Computed values

1. Ba3Si4Se [R3c]: r2SCAN magnetic moment per atom 0.00 μB/atom